DFT results

| Compound | Symmetry | Case | Method | Result | experiment |
|---|---|---|---|---|---|
| In₂GeSiO₇ | Cm, #8 | +3% equibiaxial strain in (001), other strain components zero | r²SCAN | mean NN distance 1.779 Å; shortest O nearest-neighbour distance 1.623 Å; largest O–ligand distance in the first coordination shell 1.769 Å | - |
| SiC | Cm, #8 | - | r²SCAN | DOS within ~0.2 eV of EF 0.096 states/eV per atom | - |
| BaCo₂Bi₂O (barium cobalt bismuth oxide) | P4/mmm, #123 | (001) biaxial strain, ε = -1.5% | MACE-MPA-0 (machine-learned potential) | volume 24 Å^3/atom | - |
| Tl₂InBr₃ (thallium indium bromide) | Cmmm, #65 | - | WC | formation energy -0.9 eV/atom | - |
| CsRbTeI₆ | F4̄3m, #216 | +4.5% strain along the [001] axis, no transverse cell relaxation | PBEsol | mean NN distance 3.194 Å; shortest Te nearest-neighbour distance 2.935 Å; largest Te–ligand distance in the first coordination shell 2.947 Å | - |
| CoPd | R-3m | +1.5% biaxial strain in the (10-10) plane, other dimensions held | PBEsol | net magnetic moment μ 1.1 μB/atom | unstrained CoPd (Fm-3m): saturation moment per atom 1.16 μB (extrapolated to 0 K and infinite field, magnetic induction) |
| Fe-Co-In-Al compound Fe₂Co₄InAl | R3̄m, #166 | (0001) biaxial strain, ε = +3.6% | LDA | net magnetic moment μ 1.3 μB/atom | - |
| CdMnCl₄ (cadmium manganese chloride) | - | 2D sheet, in-plane uniaxial ε = -2%, ⊥ shortest lattice translation | PBEsol | highest spin magnetic moment among all atomic sites 4.323 Bohr magnetons; E_strained − E_unstrained 1.850 meV per atom; 2D uniaxial stress σ (positive in tension) -0.599 N/m | - |
| B20 CoSi | P2₁3, #198 | (001) biaxial strain, ε = -0.5% | PBEsol0 | calculated minimum direct band gap 0.810 eV | - |
| Zr₃WGe₃Si₅ | P2, #3 | [010]–[100] shear strain: +6.75% | revTPSS | DOS within ~0.4 eV of EF 0.287 states/eV per atom | - |
| Ba₃ZrTi₂O₉ (barium zirconium titanium oxide) | P4mm, #99 | (001) biaxial strain, ε = -1% | PBEsol | E_strained − E_unstrained 2.309 meV per atom; ⟨σ∥⟩ (tension positive) -2.712 GPa | - |
| Al₃B₅N₈ | Imm2, #44 | - | PBE+D3(BJ) | volume 10 Å^3/atom | - |